Calculated properties

[DFT-PBEsol] IrGeSe (P21): transverse speed of sound in a polycrystal = 2.881 km/s, elastic Debye temperature = 365.3 K
[r2SCAN+D4] BaZnCl4 (Pbcn, orthorhombic), neutral interstitial Cl (Cl_i), 24-site supercell: net spin moment of the cell = 1 μB, largest spin moment on one atom = 0.559 μB
[r2SCAN+D3(BJ)] Zr2VTe6 (C2/m, monoclinic): volume = 29.1 Å³/atom
[vdW-DF-C09] W4Se5Te3 (P3m1), P substituting for Se (site 3 of 5), 6.67% P (remark: doubtful): net spin moment of the cell = 0.440 μB, largest spin moment on one atom = 0.140 μB
[r2SCAN+rVV10] Mg2Zn6S7Se (Cm), neutral Mg vacancy (site 2 of 2), 32-atom cell, from the pure elements (remark: doubtful: it includes the strain energy of another functional's geometry): formation energy = 6.05 eV
[BLYP] MgZn5S3Te3 (P3m1, trigonal), Sb substitutional on S (Sb_S) (site 1 of 3), 1 of 9 replaced (remark: doubtful: it includes the strain energy of another functional's geometry): substitution energy = 2.34 eV
[DFT (r2SCAN)] Sr2Ca2Mg (I4/mmm), (110) surface, 5.9 Å film: mean distance to the nearest neighbour = 3.531 Å, distance between the film's outermost nuclei = 3.092 Å, shortest distance between two atoms = 3.452 Å
[DFT-PBEsol] Al4N2PAs (P3m1, trigonal), Se substitutional on As (Se_As), 1 of 4 replaced: substitution energy = -0.30 eV
[DFT (r2SCAN)] MgTaRh2 (P4/mmm), Hf substituting for Ta, 1 in 8: density of states within about 0.4 eV of the Fermi level = 0.679 states/eV per atom
[r2SCAN+rVV10] Mg2TiSn (P4/mmm, tetragonal): density of states within about 0.4 eV of the Fermi level = 0.585 states/eV per atom
[r2SCAN+rVV10+SOC] Hf2AlSi2 (Immm, orthorhombic), (100) facet, d_slab = 5.7 Å: theoretical band gap = 0.00 eV
[hybrid DFT (HSE06)] Pd3S2 (R32, rhombohedral), (10-11) facet, d_slab = 13.1 Å: density of states within about 0.2 eV of the Fermi level = 0.325 states/eV per atom
[DFT (r2SCAN)] Cd5ZnS4Te2 (P3m1, trigonal), neutral S vacancy (V_S) (site 2 of 4), 36-atom supercell, elemental reference states: formation energy = 3.02 eV
[DFT-PBEsol] BaCu2GeS4 (P3121), neutral H interstitial, 24-atom cell, from the pure elements: formation energy = 1.06 eV
[AM05] Cs2CuAgCrTe4 (Cm) (remark: doubtful: it includes the strain energy of another functional's geometry): energy of mixing from Cs2Cu2CrTe4 and Cs2Ag2CrTe4 in the C2/m structure = 9.961 meV/atom
[hybrid DFT (HSE06)] Pt14BiSi20 (Pm, monoclinic), pair arrangement: intermediate (remark: doubtful: it includes the strain energy of another functional's geometry): interaction energy of the pair (negative for attraction) = -0.063 eV